Formula, Symmetry, Functional, Remark, Result
ZrSi on CdSe(10-10), -, r²SCAN with HSE06 band edges, this method failed a lab check: a barrier's change between two contacts on one III–V crystal; this method failed a lab check: a barrier's change between two nitrides or other such compounds on Si or Ge, Ec − EF at the interface -0.286 eV; EF − Ev at the interface 1.70 eV
"film of hexagonal Re(0001) on SiO2(100) (P41212), fit 4", -, r²SCAN+rVV10 with HSE06 band edges, this method failed a lab check: a barrier's change between two metals on one substrate, Ec − EF at the interface 3.52 eV; EF − Ev at the interface 4.04 eV
film of cubic VH2(111) on rhombohedral InF3(0001), -, r²SCAN+rVV10 with HSE06 band edges, this method failed a lab check: a barrier's change between two metals on one substrate, Ec − EF at the interface 0.377 eV; EF − Ev at the interface 6.06 eV
Pm-3m Ti3AlN(100) on P63/mmc Ru(10-10), -, r²SCAN+rVV10, -, work of separation 4.70 J/m2; minimum atom–atom distance between film and substrate 2.35 Å; contact potential difference (CPD) -0.799 eV
rhombohedral NiCl2(0001) on a rhombohedral TlSbTe2(0001) substrate, -, r²SCAN+rVV10 with HSE06 band edges, -, valence band discontinuity ΔEv (positive if higher in the film) -3.33 eV; conduction band discontinuity ΔEc (positive if higher in the film) 0.794 eV
hexagonal ZnO(10-10)/cubic Cs2GeF6(111), -, r²SCAN+rVV10, -, work of separation 0.581 J/m2; minimum atom–atom distance between film and substrate 2.35 Å; potential step due to the interface dipole 2.04 eV
Si2Se, "Cmcm, No. 63", r²SCAN+rVV10, -, bulk modulus B0 40 GPa
cubic Ca3SnO(100) on a cubic YN(100) substrate, -, r²SCAN+rVV10 with HSE06 band edges, -, valence band discontinuity ΔEv (positive if higher in the film) 1.99 eV; conduction band discontinuity ΔEc (positive if higher in the film) 1.17 eV
PbBi2Te4/PtSTe vdW heterojunction, -, r²SCAN+rVV10 with HSE06 band edges, "unreliable, as it has next to no gap", conduction band discontinuity ΔEc (positive if higher in the top layer) -1.15 eV
Fm-3m Al(100) on R-3m MoB2(10-14), -, r²SCAN+rVV10, -, work of separation 2.69 J/m2; minimum atom–atom distance between film and substrate 2.25 Å; contact potential difference (CPD) -0.575 eV
"P4/nmm TaMoN(001) on Fm-3m Cu(111), fit 2", -, r²SCAN+rVV10, -, work of separation 2.10 J/m2; minimum atom–atom distance between film and substrate 2.09 Å; contact potential difference (CPD) -2.01 eV
Pd/InGaAs2(110) interface, -, r²SCAN, -, γ_int -1.23 J/m2
orthorhombic CaBi2Ta2O9, -, r²SCAN, -, density 8.54 g/cc; E_compound − E_competing phases -25 meV per atom; cohesive energy 6.02 eV per atom
P-1 Ca2V2O7(100) on P-421m BaS3(001), -, r²SCAN+rVV10, -, work of separation 0.482 J/m2; minimum atom–atom distance between film and substrate 2.76 Å; potential step due to the interface dipole -2.01 eV
R-3m Sr3V2O8(01-12) on P-4m2 CdZnTe2(100) [zincblende (110)], -, r²SCAN+rVV10 with HSE06 band edges, -, valence band discontinuity ΔEv (positive if higher in the film) -2.76 eV; conduction band discontinuity ΔEc (positive if higher in the film) 0.947 eV
"P63/mmc MgMoN2(10-10) on Fddd Ag2SO4(001), fit 2", -, r²SCAN+rVV10 with HSE06 band edges, -, valence band discontinuity ΔEv (positive if higher in the film) 2.58 eV; conduction band discontinuity ΔEc (positive if higher in the film) 0.699 eV
orthorhombic Sb2Se3(101) on a cubic CeO2(110) substrate, -, r²SCAN+rVV10 with HSE06 band edges, -, valence band discontinuity ΔEv (positive if higher in the film) 0.580 eV; conduction band discontinuity ΔEc (positive if higher in the film) -1.56 eV
tetragonal Bi2O2Se(101) on a tetragonal MgGeP2(001) substrate, -, r²SCAN+rVV10 with HSE06 band edges, -, valence band discontinuity ΔEv (positive if higher in the film) -0.267 eV; conduction band discontinuity ΔEc (positive if higher in the film) -1.40 eV
Ga3Al/a-ZrO2 interface, -, r²SCAN, a learned potential made the glass; this method failed a lab check: effective work function on HfO₂, "Φm,eff 3.79 eV"
tetragonal WO3(001) on a tetragonal AgYTe2(001) substrate, -, r²SCAN+rVV10 with HSE06 band edges, -, valence band discontinuity ΔEv (positive if higher in the film) -2.10 eV; conduction band discontinuity ΔEc (positive if higher in the film) -1.88 eV
BiOCl/MoO3 vdW heterojunction, -, HSE06 with r²SCAN's spin-orbit shift, -, calculated Eg(bottom layer) 3.04 eV; calculated Eg(top layer) 3.51 eV
film of cubic Pd(100) on orthorhombic Bi2SiO5(110), -, r²SCAN+rVV10 with HSE06 band edges, this method failed a lab check: a barrier's change between two metals on one substrate, Ec − EF at the interface 1.92 eV; EF − Ev at the interface 1.82 eV
BN/GeS vdW heterojunction, -, r²SCAN+rVV10 with HSE06 band edges, -, conduction band discontinuity ΔEc (positive if higher in the top layer) 1.98 eV
P-3m1 PtSe2(0001) on P21/c LaVO4(001), -, r²SCAN+rVV10 with HSE06 band edges, this method failed a lab check: a barrier's change between two metals on one substrate, Ec − EF at the interface 1.62 eV; EF − Ev at the interface 3.50 eV